CaO$_{3}$Zn$_{2}$ in Immm was studied in RPA@r2SCAN, where its enthalpy of formation equals -2.11 eV atom⁻¹.